At the r2SCAN level, AlN (P63mc) with Sb on 2.78% of the N sites (1.3×10²¹ cm⁻³) (periodic array of neutral dopants, at the undoped r2SCAN lattice, site symmetry 3m) (remark: not checked against measurements) shows an average Sb nearest-neighbor distance of 2.352 Å, a shortest bond length around Sb of 2.335 Å, a maximum Sb–ligand bond length of 2.404 Å, an off-site displacement of the antimony atom of 0.17 Å and a mean undoped-host bond length at the substitution site of 1.891 Å.